{"formula": "a free-standing (001) film of 6 cation layers cut from polar orthorhombic (Pca21) Hf0.5Zr0.5O2", "case": "polar axis c, Hf and Zr in alternate planes, at -3% biaxial strain, with 1 × (OH⁻ added on the positive face and H⁺ added on the negative face) per 25 Å² cell", "xc": "HSE06 on r²SCAN+rVV10 geometries", "remark": "this method missed its lab check; sensitive to the arrangement of H; the k-mesh can miss a band edge", "bulk-based ionization potential (IP) of the positive polar face [eV]": 7.42, "IE from the bulk valence band edge (P⁻ face) [eV]": 8.01}
{"formula": "a free-standing (110) film of 6 cation layers cut from polar orthorhombic (Pca21) HfO2", "case": "polar axis c, bare", "xc": "one-shot HSE06 on r²SCAN+rVV10 orbitals and geometries", "remark": "this method missed its lab check; the k-mesh can miss a band edge", "bulk-referenced ionization potential (average of the two surfaces) [eV]": 7.00}
{"formula": "substrate-free ZrO2 film 2 cation layers thick, cut parallel to the (100) plane of the cubic Fm-3m crystal", "case": "adsorbate-free, no symmetry breaking allowed", "xc": "r²SCAN+rVV10", "remark": "not checked against measurements; keeps its phase only while its symmetry is held; the k-mesh can miss a band edge", "energy from the valence band maximum to the vacuum level (average of both surfaces) [eV]": 7.26, "χ (mean of both faces) [eV]": 5.96, "calculated band gap (counting any surface states) [eV]": 1.3}